Relaxed structures from a DFT study of the Sb vacancy at the Al core of the 30° Shockley partial in AlSb (F-43m)

They can include metastable forms and reference structures, such as a clean host or a free molecule. Learned potentials proposed many of the starting structures, and made any amorphous part.

The defect in the dipole's cell (Al288Sb287, charge -1), relaxed in r2SCAN:
575
Lattice="23.3494 -21.4254 1.0394 22.1577 21.4254 -0.9375 0 0 17.4789" pbc="T T T"
Sb 13.611 10.26 -0.388
Al 31.321 11.089 -0.357
Al 16.148 11.164 -0.261
Sb 18.735 6.693 -0.2
Sb 26.329 6.66 -0.17
Al 28.854 7.527 -0.245
Al 21.27 7.567 -0.164
Sb 21.232 10.242 -0.183
Sb 28.805 10.204 -0.247
Al 23.761 11.12 -0.182
Sb 16.164 13.853 -0.243
Al 18.711 14.72 -0.158
Al 26.275 14.68 -0.184
Sb 23.896 3.106 -0.075
Al 18.811 4.019 -0.126
Al 26.423 3.987 -0.106
Sb 23.753 13.797 -0.146
Sb 18.766 17.398 -0.076
Sb 26.294 17.357 -0.102
Al 21.308 18.294 -0.044
Sb 14.118 -0.489 0.136
Sb 21.488 -0.453 0.074
Al 24.002 0.433 0.066
Al 16.575 0.46 0.054
Al 14.14 -3.174 0.293
Al 29.25 -3.141 0.285
Sb 31.907 -7.559 0.437
Al 11.685 -6.88 0.483
Al 34.438 -6.605 0.547
Sb 11.711 -4.247 0.499
Sb 34.464 -3.906 0.46
Sb 9.145 -7.671 0.627
Al 6.642 -3.165 0.763
Al 37.024 -3.047 0.924
Sb 6.689 -0.468 0.925
Al 4.237 0.478 1.036
Sb 44.852 -0.447 1.148
Al 42.34 0.463 1.202
Sb 4.597 3.137 1.302
Sb 37.185 -0.398 1.356
Al 7.168 4.008 1.387
Al 37.507 4.047 1.492
Sb 7.233 6.688 1.491
Sb 37.591 6.715 1.594
Sb 35.018 3.183 1.705
Al 32.666 7.443 1.658
Al 9.785 7.55 1.704
Sb 12.443 3.076 1.828
Sb 32.597 10.148 1.766
Al 12.34 11.179 1.774
Sb 30.126 6.643 1.925
Sb 14.914 6.69 1.878
Sb 17.424 10.268 1.941
Al 27.545 11.096 1.944
Sb 10.433 -0.675 1.993
Al 14.975 4.011 1.962
Al 30.196 3.97 2.016
Sb 22.538 6.672 2.03
Al 25.066 7.547 2.015
Al 17.451 7.586 1.969
Sb 25.021 10.223 1.999
Al 19.964 11.141 1.999
Sb 19.968 13.82 2.032
Sb 27.525 13.771 1.981
Al 22.501 14.701 2.048
Sb 20.09 3.12 2.083
Sb 27.675 3.094 2.091
Al 22.62 3.998 2.099
Sb 22.545 17.379 2.135
Al 25.072 18.278 2.11
Sb 32.72 -0.466 2.177
Al 27.797 0.424 2.238
Sb 20.273 -18.278 2.275
Al 22.827 -17.397 2.296
Sb 25.289 -0.466 2.255
Sb 17.734 -0.45 2.299
Al 12.818 0.446 2.252
Al 20.244 0.449 2.262
Sb 22.965 -14.723 2.411
Al 25.497 -13.835 2.435
Al 22.979 -6.695 2.449
Sb 22.921 -4.02 2.384
Al 17.874 -3.126 2.403
Al 25.443 -3.136 2.399
Al 17.936 -13.823 2.464
Sb 25.532 -11.156 2.474
Sb 17.962 -11.149 2.507
Al 20.476 -10.259 2.466
Al 28.066 -10.269 2.531
Sb 20.46 -7.584 2.457
Sb 28.062 -7.593 2.509
Al 15.413 -6.724 2.533
Sb 15.374 -4.043 2.491
Sb 30.555 -4.024 2.507
Al 12.932 -10.329 2.63
Al 30.595 -6.696 2.599
Al 10.398 -3.293 2.61
Al 33.079 -3.079 2.573
Al 35.054 0.696 2.635
Sb 33.162 -11.178 2.697
Sb 12.918 -7.657 2.687
Sb 35.711 -7.55 2.762
Al 7.882 -6.781 2.823
Sb 7.886 -4.112 2.895
Al 38.259 -6.686 2.992
Al 8.153 0.448 2.997
Sb 38.315 -4.011 3.084
Al 40.876 -3.134 3.173
Sb 3.054 -0.462 3.227
Al 0.553 0.457 3.284
Sb 41.135 -0.467 3.391
Al 38.637 0.405 3.493
Sb 8.495 3.077 3.557
Sb 38.771 3.108 3.638
Al 36.366 7.59 3.806
Al 11.074 3.912 3.944
Al 33.866 4.135 3.927
Sb 11.073 6.617 3.92
Sb 33.836 6.776 3.939
Al 13.609 7.561 4.039
Sb 13.609 10.257 3.986
Al 31.341 11.07 3.974
Al 28.867 7.541 4.117
Sb 28.814 10.215 4.115
Al 16.149 11.153 4.123
Sb 16.268 3.119 4.189
Sb 31.427 3.087 4.212
Sb 18.73 6.689 4.172
Sb 26.343 6.662 4.196
Al 21.268 7.564 4.209
Sb 21.234 10.242 4.187
Al 23.766 11.121 4.19
Sb 16.163 13.837 4.158
Sb 23.764 13.801 4.222
Al 18.707 14.709 4.226
Al 26.291 14.684 4.184
Sb 23.896 3.108 4.299
Al 18.809 4.011 4.253
Al 26.415 3.987 4.273
Sb 18.759 17.384 4.325
Sb 26.334 17.368 4.263
Al 21.297 18.282 4.339
Sb 21.543 -0.45 4.439
Al 24.052 0.437 4.437
Al 31.532 0.398 4.398
Sb 24.114 -18.287 4.477
Al 19.113 -17.403 4.535
Al 26.664 -17.392 4.521
Sb 29.027 -0.469 4.461
Al 16.411 0.452 4.451
Sb 19.198 -14.723 4.63
Sb 26.767 -14.716 4.623
Al 21.713 -13.827 4.607
Sb 21.74 -11.149 4.649
Sb 24.251 -7.584 4.643
Al 19.204 -6.693 4.645
Sb 19.149 -4.019 4.585
Sb 26.726 -4.028 4.606
Al 21.66 -3.123 4.561
Sb 13.88 -0.471 4.56
Al 29.309 -13.829 4.703
Sb 29.352 -11.146 4.729
Al 16.712 -10.264 4.704
Al 24.264 -10.26 4.655
Sb 16.694 -7.591 4.704
Al 26.78 -6.701 4.679
Al 14.097 -3.145 4.665
Al 29.253 -3.13 4.658
Sb 14.211 -11.176 4.791
Sb 31.912 -7.559 4.806
Sb 34.476 -3.904 4.815
Al 31.893 -10.253 4.857
Al 11.628 -6.716 4.853
Al 34.445 -6.606 4.912
Sb 11.591 -4.013 4.879
Sb 9.144 -7.672 4.978
Al 6.707 -3.175 5.129
Sb 6.96 -0.485 5.236
Al 35.117 0.698 5.245
Al 37.06 -3.084 5.275
Al 4.426 0.447 5.366
Sb 44.798 -0.461 5.558
Al 42.296 0.451 5.638
Sb 37.439 -0.465 5.729
Sb 4.615 3.124 5.652
Al 7.178 3.999 5.732
Sb 7.241 6.683 5.847
Al 37.605 4.084 5.859
Sb 37.631 6.744 5.975
Sb 35.122 3.234 6.076
Al 9.789 7.551 6.067
Al 12.339 11.187 6.145
Sb 12.401 3.05 6.22
Al 32.599 7.613 6.158
Sb 32.577 10.269 6.182
Al 14.95 3.986 6.339
Sb 14.901 6.672 6.252
Sb 30.109 6.67 6.311
Al 17.442 7.573 6.343
Sb 17.423 10.255 6.319
Al 27.554 11.088 6.319
Al 30.176 3.996 6.386
Sb 22.55 6.675 6.4
Al 25.081 7.544 6.387
Sb 25.028 10.219 6.369
Al 19.964 11.131 6.37
Sb 19.975 13.809 6.406
Sb 27.524 13.762 6.355
Al 22.507 14.696 6.417
Sb 32.982 -0.384 6.548
Sb 20.11 3.126 6.457
Sb 27.671 3.103 6.477
Al 22.644 4.002 6.485
Sb 22.558 17.374 6.502
Al 25.084 18.279 6.468
Sb 17.766 -0.448 6.602
Al 27.818 0.432 6.648
Al 20.268 0.455 6.596
Sb 20.378 -18.294 6.704
Al 22.898 -17.392 6.693
Sb 25.304 -0.456 6.651
Sb 22.979 -14.714 6.784
Al 17.977 -13.804 6.834
Al 25.504 -13.817 6.808
Sb 25.543 -11.139 6.844
Al 20.491 -10.246 6.841
Sb 20.468 -7.571 6.835
Al 22.988 -6.685 6.824
Sb 15.381 -4.036 6.832
Sb 22.929 -4.011 6.761
Al 17.881 -3.122 6.758
Al 25.452 -3.127 6.775
Al 12.663 0.428 6.802
Sb 17.977 -11.131 6.882
Al 28.076 -10.251 6.903
Sb 28.079 -7.571 6.878
Al 15.426 -6.711 6.889
Sb 30.591 -3.988 6.87
Al 33.123 -3.035 6.928
Al 12.943 -10.302 6.977
Sb 12.927 -7.638 6.984
Al 30.615 -6.669 6.964
Sb 33.163 -11.177 7.067
Sb 35.704 -7.54 7.138
Al 7.887 -6.812 7.199
Al 10.371 -3.288 7.18
Sb 7.869 -4.14 7.298
Al 38.248 -6.666 7.382
Sb 38.284 -3.984 7.499
Sb 3.107 -0.459 7.526
Al 40.849 -3.12 7.56
Al 0.604 0.456 7.614
Al 7.994 0.478 7.55
Sb 10.365 -0.669 7.799
Sb 41.024 -0.446 7.829
Sb 8.451 3.11 7.945
Al 38.507 0.484 8.009
Sb 38.817 3.155 8.017
Al 36.385 7.619 8.188
Al 11.049 3.928 8.324
Al 33.887 4.089 8.286
Sb 11.063 6.629 8.293
Sb 33.873 6.747 8.314
Al 13.604 7.565 8.408
Sb 13.609 10.262 8.354
Al 31.324 11.09 8.408
Sb 18.739 6.694 8.54
Al 28.867 7.532 8.521
Sb 28.81 10.207 8.5
Al 16.148 11.16 8.495
Sb 16.165 13.848 8.533
Sb 16.285 3.121 8.553
Sb 31.435 3.146 8.588
Al 18.813 4.02 8.615
Sb 26.344 6.662 8.582
Al 21.274 7.568 8.577
Sb 21.236 10.243 8.558
Al 23.767 11.118 8.558
Sb 23.758 13.795 8.594
Al 18.713 14.713 8.593
Al 26.281 14.676 8.554
Sb 26.297 17.353 8.637
Al 31.709 0.495 8.741
Sb 23.931 3.115 8.689
Al 26.469 3.991 8.689
Sb 18.77 17.389 8.688
Al 21.313 18.286 8.706
Sb 21.508 -0.44 8.816
Sb 29.177 -0.434 8.816
Al 24.027 0.442 8.813
Al 16.572 0.462 8.792
Sb 24.162 -18.291 8.867
Al 19.163 -17.388 8.914
Al 26.7 -17.393 8.89
Al 21.654 -3.113 8.932
Sb 14.117 -0.486 8.873
Sb 19.217 -14.708 9.007
Sb 26.779 -14.714 8.987
Al 21.731 -13.816 8.98
Sb 21.757 -11.137 9.019
Al 24.279 -10.246 9.028
Sb 24.271 -7.568 9.013
Al 19.198 -6.68 9.017
Al 26.799 -6.679 9.049
Sb 19.139 -4.004 8.957
Sb 26.755 -4.002 8.975
Al 14.14 -3.17 9.031
Al 29.288 -3.104 9.023
Al 29.32 -13.834 9.068
Sb 29.357 -11.147 9.098
Al 16.712 -10.247 9.075
Sb 16.684 -7.573 9.077
Sb 14.199 -11.134 9.165
Al 31.895 -10.247 9.227
Sb 31.909 -7.551 9.178
Al 11.687 -6.874 9.218
Sb 11.711 -4.242 9.234
Sb 34.458 -3.884 9.196
Al 34.437 -6.589 9.288
Sb 9.148 -7.67 9.372
Al 6.647 -3.173 9.5
Al 37.004 -2.983 9.679
Sb 6.692 -0.474 9.664
Al 4.242 0.477 9.777
Sb 44.869 -0.458 9.907
Al 42.361 0.452 9.981
Sb 4.598 3.137 10.046
Al 7.167 4.01 10.128
Sb 37.079 -0.315 10.162
Al 37.664 4.102 10.229
Sb 7.234 6.691 10.231
Sb 37.637 6.766 10.357
Al 9.786 7.555 10.444
Sb 35.154 3.375 10.464
Al 12.341 11.191 10.514
Sb 12.44 3.076 10.565
Sb 14.913 6.69 10.616
Al 32.665 7.532 10.583
Sb 32.601 10.213 10.572
Sb 10.433 -0.676 10.728
Al 14.97 4.011 10.699
Sb 30.145 6.668 10.702
Al 17.451 7.582 10.71
Sb 25.025 10.225 10.741
Sb 17.428 10.262 10.686
Al 19.967 11.139 10.74
Al 27.548 11.098 10.693
Sb 27.528 13.772 10.722
Sb 20.094 3.124 10.823
Al 22.624 4.002 10.844
Sb 22.542 6.675 10.771
Al 25.071 7.551 10.762
Sb 19.974 13.817 10.778
Al 22.506 14.699 10.79
Sb 27.793 3.123 10.882
Al 30.35 4.003 10.884
Sb 22.552 17.376 10.881
Al 25.079 18.276 10.851
Sb 17.735 -0.443 11.036
Sb 25.341 -0.44 10.99
Sb 32.835 -0.378 11.049
Al 12.816 0.447 10.99
Al 27.865 0.448 10.978
Al 20.245 0.454 10.996
Sb 20.391 -18.292 11.092
Al 22.91 -17.391 11.069
Sb 22.943 -3.999 11.123
Al 17.879 -3.117 11.143
Al 25.468 -3.112 11.14
Sb 22.989 -14.712 11.157
Al 17.979 -13.786 11.203
Al 25.515 -13.82 11.177
Sb 17.987 -11.117 11.245
Sb 25.548 -11.14 11.216
Al 20.5 -10.235 11.206
Sb 20.478 -7.561 11.197
Sb 28.08 -7.567 11.25
Al 22.998 -6.674 11.189
Sb 15.378 -4.028 11.231
Sb 30.587 -3.977 11.25
Al 28.079 -10.248 11.272
Al 15.421 -6.705 11.275
Al 30.614 -6.66 11.338
Al 10.399 -3.292 11.349
Al 33.117 -3.03 11.329
Sb 33.164 -11.171 11.438
Al 12.94 -10.286 11.382
Sb 12.921 -7.623 11.428
Sb 35.708 -7.534 11.503
Al 7.886 -6.784 11.572
Sb 7.889 -4.113 11.636
Al 35.029 1.021 11.648
Al 38.243 -6.632 11.746
Al 8.156 0.449 11.734
Sb 38.273 -3.937 11.857
Al 40.854 -3.119 11.919
Sb 3.067 -0.464 11.97
Al 0.57 0.458 12.034
Sb 41.084 -0.452 12.152
Al 38.588 0.468 12.253
Sb 8.496 3.078 12.296
Sb 38.798 3.148 12.405
Al 36.363 7.647 12.563
Al 11.075 3.913 12.683
Sb 11.074 6.619 12.659
Sb 13.61 10.26 12.722
Sb 33.917 6.642 12.752
Al 13.609 7.563 12.776
Al 31.338 11.091 12.77
Sb 16.262 3.119 12.925
Sb 18.729 6.686 12.91
Sb 26.345 6.666 12.942
Al 28.869 7.548 12.886
Al 21.265 7.564 12.946
Sb 21.235 10.241 12.926
Sb 28.814 10.222 12.866
Al 23.765 11.123 12.929
Al 16.147 11.162 12.857
Sb 16.162 13.851 12.886
Al 26.293 14.687 12.925
Sb 23.91 3.114 13.034
Al 18.801 4.009 12.987
Al 26.435 3.99 13.017
Al 34.558 3.965 13.014
Sb 23.767 13.802 12.962
Al 18.706 14.72 12.965
Sb 26.339 17.369 13.004
Sb 31.775 3.175 13.053
Sb 18.753 17.397 13.063
Al 21.293 18.288 13.076
Sb 21.544 -0.445 13.168
Sb 29.062 -0.431 13.216
Al 24.052 0.444 13.156
Al 16.409 0.453 13.189
Al 31.556 0.49 13.22
Sb 24.143 -18.288 13.259
Al 19.137 -17.379 13.288
Al 26.684 -17.389 13.279
Al 21.727 -13.815 13.347
Sb 19.154 -4.011 13.323
Sb 26.749 -4.005 13.348
Al 21.665 -3.117 13.298
Sb 13.878 -0.469 13.3
Sb 19.214 -14.705 13.371
Sb 26.774 -14.711 13.368
Al 29.313 -13.823 13.445
Sb 21.75 -11.136 13.39
Al 16.724 -10.247 13.443
Al 24.274 -10.247 13.396
Sb 16.701 -7.577 13.443
Sb 24.264 -7.57 13.383
Al 19.21 -6.684 13.384
Al 26.793 -6.681 13.421
Al 14.097 -3.142 13.407
Al 29.279 -3.095 13.405
Sb 14.22 -11.132 13.529
Sb 29.356 -11.139 13.47
Sb 31.911 -7.547 13.548
Al 31.895 -10.243 13.597
Al 11.628 -6.707 13.603
Sb 11.59 -4.006 13.622
Sb 34.457 -3.893 13.569
Sb 9.142 -7.655 13.741
Al 34.443 -6.597 13.657
Al 6.71 -3.171 13.869
Al 36.969 -2.916 14.016
Sb 6.968 -0.483 13.976
Al 4.436 0.448 14.108
Sb 44.79 -0.454 14.292
Al 37.067 4.064 14.294
Sb 37.135 -0.207 14.431
Al 42.288 0.468 14.368
Sb 4.627 3.123 14.406
Al 34.877 1.548 14.506
Al 7.186 4 14.477
Sb 7.245 6.684 14.588
Sb 37.597 6.696 14.691
Al 9.792 7.553 14.806
Al 32.667 7.528 14.929
Sb 32.593 10.207 14.937
Al 12.343 11.188 14.882
Sb 12.401 3.05 14.959
Sb 14.901 6.672 14.99
Sb 17.424 10.254 15.049
Al 14.95 3.986 15.078
Al 30.249 3.979 15.112
Sb 22.54 6.673 15.136
Sb 30.134 6.66 15.053
Al 25.068 7.548 15.122
Al 17.441 7.572 15.079
Sb 25.021 10.222 15.108
Al 19.963 11.133 15.107
Al 27.544 11.095 15.061
Sb 19.976 13.811 15.139
Sb 27.52 13.768 15.098
Sb 20.096 3.122 15.188
Sb 27.71 3.109 15.198
Al 22.625 4 15.206
Al 22.507 14.701 15.154
Sb 22.557 17.379 15.237
Al 25.084 18.282 15.205
Sb 17.763 -0.452 15.339
Sb 32.989 -0.326 15.349
Al 20.265 0.451 15.328
Sb 25.267 -0.461 15.375
Al 27.766 0.437 15.364
Sb 20.34 -18.28 15.475
Al 22.872 -17.386 15.452
Sb 22.975 -14.71 15.529
Sb 22.922 -4.018 15.498
Al 17.878 -3.126 15.497
Al 25.445 -3.131 15.51
Al 12.665 0.428 15.544
Al 17.939 -13.833 15.565
Al 25.503 -13.816 15.55
Sb 17.96 -11.155 15.618
Sb 25.543 -11.137 15.585
Al 20.474 -10.26 15.579
Al 28.078 -10.246 15.643
Sb 20.46 -7.582 15.573
Sb 28.084 -7.564 15.619
Al 15.423 -6.718 15.631
Al 22.98 -6.693 15.562
Sb 15.379 -4.041 15.573
Sb 30.605 -3.964 15.619
Al 12.937 -10.309 15.725
Sb 12.924 -7.643 15.729
Al 30.62 -6.651 15.707
Al 33.14 -2.991 15.692
Sb 33.166 -11.174 15.804
Sb 35.707 -7.539 15.872
Al 7.878 -6.793 15.949
Al 10.372 -3.287 15.925
Sb 7.866 -4.126 16.043
Al 38.239 -6.628 16.089
Sb 38.264 -3.929 16.175
Al 40.832 -3.087 16.285
Sb 3.107 -0.456 16.261
Al 0.604 0.459 16.344
Al 7.998 0.479 16.292
Sb 10.367 -0.668 16.544
Sb 40.971 -0.407 16.532
Al 38.448 0.546 16.647
Sb 38.471 3.225 16.586
Sb 8.459 3.11 16.687
Al 34.055 3.45 16.675
Al 41.081 4.03 16.652
Al 36.309 7.53 16.887
Sb 33.915 6.352 16.958
Sb 11.065 6.63 17.032
Al 11.054 3.929 17.065
Al 13.606 7.565 17.147
Sb 16.284 3.119 17.293
Sb 31.445 3.086 17.31
Al 31.519 0.433 17.428
Sb 29.033 -0.488 17.543
Sb 24.149 -18.289 17.611
Al 26.691 -17.392 17.633
Sb 19.172 -14.726 17.741
Sb 26.776 -14.715 17.727
Al 21.695 -13.838 17.717
Sb 19.127 -4.022 17.696
Sb 26.723 -4.035 17.713
Al 21.641 -3.127 17.669
Al 29.318 -13.837 17.807
Sb 21.734 -11.158 17.758
Sb 29.355 -11.151 17.836
Al 16.683 -10.29 17.811
Al 24.258 -10.267 17.766
Sb 16.669 -7.608 17.816
Sb 24.25 -7.591 17.751
Al 19.182 -6.701 17.755
Al 26.778 -6.706 17.787
Sb 14.174 -11.205 17.898
Al 31.893 -10.253 17.964
